First-principles data

The reaction H(surface) + 1/2 Br2(g) → Br(surface) + 1/2 H2(g) on Ge(100)-(2×1):H (one H on each dimer atom) with 6.3 H per nm² replaced by Br (1.28 nm² cell) was studied in RPBE//r2SCAN+rVV10 (remark: r2SCAN+rVV10 missed its lab check on metals), where its mean energy of reaction for building up this coverage from zero equals -1.04 eV.
The reaction O(surface) + F2(g) → 2 F(surface) + 1/2 O2(g) on rearranged form of fluorinated α-Al2O3(1-102), with terminal F and bridging F, after replacing 3.3 O per nm² by 2 F each (1.22 nm² cell) was studied in RPBE//r2SCAN+rVV10 (remark: not checked against measurements; a rebuilt layer, which a real surface needn't reach), where its mean energy of reaction for building up this coverage from zero equals -4.28 eV.
The reaction O(surface) + H2S(g) → S(surface) + H2O(g) on initially bare tetragonal SrTiO3(001), SrO-ended, after replacing 9.9 O per nm² by S (1.21 nm² cell) was studied in r2SCAN+rVV10 (remark: not checked against measurements; the slab may be too thin; this coverage is unstable against its neighbours, or a lower structure was missed), where its mean energy of reaction for building up this coverage from zero equals 0.17 eV and its mean energy change of the reaction on going from 7.4 nm⁻² to this coverage equals 1.38 eV.
The reaction HF(g) → F(surface) + 1/2 H2(g) on initially clean Ru(10-10) after adsorption of 1.1 F atoms per nm² (0.92 nm² cell) was studied in r2SCAN+rVV10 (remark: this method missed its lab check; r2SCAN+rVV10's magnetism here may be an artefact), where its mean energy of reaction for building up this coverage from zero equals -0.75 eV.
The reaction H(surface) + 1/2 Br2(g) → Br(surface) + 1/2 H2(g) on 4H-SiC(0001) with each top Si singly capped by H, 1.0 H per nm² of which are replaced by Br (0.98 nm² cell) was studied in RPBE//r2SCAN+rVV10 (remark: r2SCAN+rVV10 missed its lab check on metals; on the hexagonally stacked one of this polytype's two terraces), where its mean energy of reaction for building up this coverage from zero equals -1.04 eV.
Within RPBE//r2SCAN+rVV10, the reaction 1/2 Cl2(g) → Cl(surface) on initially clean Au(111) after adsorption of 13.7 Cl atoms per nm² (0.87 nm² cell) (remark: r2SCAN+rVV10 missed its lab check; a rebuilt layer, which a real surface needn't reach) is found to have a mean energy of reaction for building up this coverage from zero of -0.35 eV and a mean energy change of the reaction on going from 10.3 nm⁻² to this coverage of -0.15 eV.
Within rev-vdW-DF2//r2SCAN+rVV10, the reaction OH(surface) + HBr(g) → Br(surface) + H2O(g) on hydroxylated monoclinic ZrO2(001), with 7.5 bridging OH per nm², after replacing 7.5 OH per nm² by Br (1.07 nm² cell) (remark: not checked against measurements) is found to have a mean energy of reaction for building up this coverage from zero of 0.13 eV and a mean energy change of the reaction on going from 5.6 nm⁻² to this coverage of 0.42 eV.